Calculated properties

Within r²SCAN with a full core hole, an O atom (of a hydroxyl; neighbours Ga at 1.88 Å (which has 4 O), In at 2.18 Å (6 O); H at 0.997 Å; 1.0 Å from the defect) at interstitial H (charge +1; as a hydroxyl; nearest metals Ga at 2.3 Å, In at 2.5 Å, In at 2.8 Å, In at 3.1 Å and Zn at 3.2 Å) in a-InGaZnO4 model prepared by cooling at 3 K/ps (1 eV line broadening, absolute energy scale set by the measured peak of ZnO) (remark: not checked against measurements; a learned potential made the glass) is found to have an O K-edge XANES peak height (absolute cross section, peak 1 of 2) of 0.67 Mb and an O K-edge XAS peak cross-section (peak 2 of 2) of 1.47 Mb.